First-principles data

HoZrAl4 (#216)
functional: r2SCAN meta-GGA
shear modulus: 88 GPa
Young's modulus: 206 GPa

BaLu2O4 (Pnma), (001) surface
functional: band alignment in G0W0 (on r²SCAN's bands)
remark: about 1.8 eV less on a face of like energy
ionisation energy by G0W0 at the most stable face: 6.30 eV
electron affinity by G0W0 at the most stable face: 0.92 eV